Ge3Si (P63mc) by PET-OMat-S (machine-learned potential) => lowest zone-center optical phonon frequency (negative if imaginary) 52.51 1/cm